Computed values

[HSE06 (partly with r²SCAN force constants) + T-matrix and Boltzmann transport] 4H-silicon carbide, substitutional chromium on the carbon site, 4H polytype, quasi-cubic C site, neutral charge state with 2 unpaired electrons, Cr relaxed off-site into an interstitial–vacancy-like pair, directionally averaged (remark: the same calculation in r2SCAN missed its lab check; leaves out scattering by the defect's spin or reorientation; from a small supercell, whose images affect the defect strongly): threshold defect concentration (lowering the lattice thermal conductivity at 300 K by 10%) = 1.8e+18 cm⁻³, threshold defect concentration (lowering the lattice thermal conductivity at 300 K by 50%) = 3.4e+19 cm⁻³
[HSE06 (partly with r²SCAN force constants) + T-matrix and Boltzmann transport] carbon (C) (Fd-3m), substitutional bismuth atom, electrically neutral, paramagnetic with 1 unpaired e⁻ (remark: the same calculation in r2SCAN missed its lab check; leaves out scattering by the defect's spin or reorientation; from a small supercell, whose images affect the defect strongly): threshold defect concentration (lowering the lattice thermal conductivity at 300 K by 10%) = 8.2e+17 cm⁻³, threshold defect concentration (lowering the lattice thermal conductivity at 300 K by 50%) = 1.3e+19 cm⁻³
[HSE06 (partly with r²SCAN force constants) + T-matrix and Boltzmann transport] BN (F-43m), interstitial Mg, neutral (remark: the same calculation in r2SCAN missed its lab check; from a small supercell, whose images affect the defect strongly): threshold defect concentration (lowering the lattice thermal conductivity at 300 K by 10%) = 2.2e+18 cm⁻³, threshold defect concentration (lowering the lattice thermal conductivity at 300 K by 50%) = 3e+19 cm⁻³
[PBEsol (partly with r²SCAN force constants) + T-matrix and Boltzmann transport] wurtzite indium nitride, substitutional titanium on the indium site, q = +1, w/o free-carrier scattering, directional avg. (remark: the same calculation in r2SCAN missed its lab check on dopants that give free carriers; the defect's scattering is probably a little low; from a small supercell, whose images affect the defect strongly; the host's gap nearly or wholly closes in this functional): threshold defect concentration (lowering the lattice thermal conductivity at 300 K by 10%) = 8e+18 cm⁻³, threshold defect concentration (lowering the lattice thermal conductivity at 300 K by 50%) = 1.6e+20 cm⁻³
[PBEsol (partly with r²SCAN force constants) + T-matrix and Boltzmann transport] c-silicon, substitutional manganese atom, charge state +1, 2 unpaired electrons, free-carrier scattering neglected (remark: the same calculation in r2SCAN missed its lab check on dopants that give free carriers; leaves out scattering by the defect's spin or reorientation; from a small supercell, whose images affect the defect strongly; sensitive to a small gap between the defect's levels): threshold defect concentration (lowering the lattice thermal conductivity at 300 K by 10%) = 4.9e+18 cm⁻³, threshold defect concentration (lowering the lattice thermal conductivity at 300 K by 50%) = 1e+20 cm⁻³
[PBEsol (partly with r²SCAN force constants) + T-matrix and Boltzmann transport] sapphire (alumina), substitutional carbon on the aluminum site, q = -1, w/o free-carrier scattering, directional avg. (remark: the same calculation in r2SCAN missed its lab check on dopants that give free carriers; the defect's scattering is probably a little low): threshold defect concentration (lowering the lattice thermal conductivity at 300 K by 10%) = 3.1e+19 cm⁻³, threshold defect concentration (lowering the lattice thermal conductivity at 300 K by 50%) = 5.2e+20 cm⁻³
[PBEsol (partly with r²SCAN force constants) + T-matrix and Boltzmann transport] rock-salt magnesium oxide, substitutional vanadium on the magnesium site, charge state +1, 2 unpaired electrons, free-carrier scattering neglected (remark: the same calculation in r2SCAN missed its lab check on dopants that give free carriers; the defect's scattering is probably a little low; leaves out scattering by the defect's spin or reorientation; sensitive to a small gap between the defect's levels): threshold defect concentration (lowering the lattice thermal conductivity at 300 K by 10%) = 7.7e+19 cm⁻³
[PBEsol (partly with r²SCAN force constants) + T-matrix and Boltzmann transport] indium gallium zinc oxide (ZnInGaO4) (R3m), substitutional vanadium on the indium site, ordered supercell, q = +1, 1 unpaired e⁻, free carriers excluded as phonon scatterers, averaged over all directions (remark: the same calculation in r2SCAN missed its lab check on dopants that give free carriers; the defect's scattering is probably a little low; leaves out scattering by the defect's spin or reorientation; the change in the bonds probably reaches beyond the atoms calculated; the real, disordered material conducts heat much less well; sensitive to a small gap between the defect's levels): threshold defect concentration (lowering the lattice thermal conductivity at 300 K by 10%) = 4.8e+19 cm⁻³